anatase titanium dioxide (space group #141), pair made of O-site N and O-site N, charge state +4, C2 symmetry
functional: RPBE at r²SCAN's lattice
N–N bond length at the defect: 1.120 Å

rhombohedral perovskite lanthanum aluminate, pair made of O-site N and O-site N, charge state +2, C1 symmetry
functional: DFT-r2SCAN
N–N bond length at the defect: 1.282 Å
net spin magnetic moment: 2 Bohr magnetons